compound  symmetry  method  reflectance (450 nm) [%]  reflectance (550 nm) [%]  reflectance (633 nm) [%]  reflectance (650 nm) [%]
Ag<sub>4</sub>Ca<sub>3</sub>Pd<sub>2</sub>  C2/m  r²SCAN  45  55  66  68
Ag<sub>4</sub>Pd<sub>5</sub>Pt  P4/mmm  r²SCAN  53  60  64  65
HfZrCo4B4  P4/mmm  r²SCAN  48  56  61  61
AlGaZr  Pnma  r²SCAN  52  52  54  54
BiPd<sub>4</sub>Sr  F-43m  r²SCAN  51  54  67  66
Au<sub>4</sub>LaScZn<sub>2</sub>  R-3m  r²SCAN  52  58  65  67
AlFeHfPd  F-43m  r²SCAN  41  46  44  44
InIr<sub>5</sub>Ta<sub>4</sub>  Pmmm  r²SCAN  53  52  47  47
Nb<sub>2</sub>RhSe<sub>6</sub>  C2/m  r2SCAN+rVV10  38  35  38  39
Zr3NiSi3  C2/m  r²SCAN  45  47  51  51
AgScZr  C2/m  r²SCAN  57  58  60  61
Sc2HfGe2  P4/mbm  r²SCAN  41  45  44  42
AgIn<sub>6</sub>Sr<sub>2</sub>  P-3m1  r²SCAN  60  63  67  67
AlPd<sub>6</sub>Zn  P4/mmm  r²SCAN  62  66  61  60
Ba<sub>3</sub>P<sub>2</sub>Rh<sub>7</sub>  R-3m  r²SCAN  47  50  51  51
CaPd3In5  Cmcm  r²SCAN  54  59  62  63
Au<sub>2</sub>MgZn  P4/mmm  r²SCAN  84  80  77  78
NiRh<sub>5</sub>Sc<sub>6</sub>  Immm  r²SCAN  29  42  57  59
MgP<sub>2</sub>Pt<sub>7</sub>Sb<sub>2</sub>  I4/mmm  r²SCAN  62  63  58  56
Heusler GaNi<sub>2</sub>Ti  Fm-3m  r²SCAN  46  52  48  47
Ba<sub>2</sub>Bi<sub>3</sub>Zn<sub>2</sub>  Cmcm  r2SCAN+rVV10  50  50  52  51
Pt<sub>6</sub>Sc<sub>5</sub>Y  Cmmm  r²SCAN  21  55  59  61
HfRh<sub>2</sub>Ti  Cmcm  r²SCAN  43  49  51  52
Sn4As3Se  C2/m  r2SCAN+rVV10  69  72  65  63
Co4Al5Si  C2/m  r²SCAN  29  46  53  55
Y3PTe2  C2/m  r2SCAN+rVV10  24  24  20  21
Mn<sub>4</sub>VW  F-43m  r²SCAN  59  60  59  59
CuGaPd<sub>6</sub>  P4/mmm  r²SCAN  57  65  67  67
Ca<sub>3</sub>Ir<sub>2</sub>Zn  R-3c  r²SCAN  43  46  49  49
AsLa<sub>2</sub>P<sub>3</sub>Pt<sub>4</sub>  P-4m2  r²SCAN  44  43  44  44
GaPtSrZn<sub>2</sub>  Imm2  r²SCAN  56  61  65  66
Pb<sub>3</sub>TeZr<sub>5</sub>  P6<sub>3</sub>/mcm  r²SCAN  47  43  48  50